Compound	Symmetry	System	Functional	Share of the bulk's bonds lost in the ideal cut (bonds of up to 3.13 Å) [%]	Share of undercoordinated atoms in the ideal cut [%]
WSi2	I4/mmm	free-standing [100] nanowire (d = 2.04 nm), 78 atoms/cell, cell formula W26Si52	r²SCAN	13	37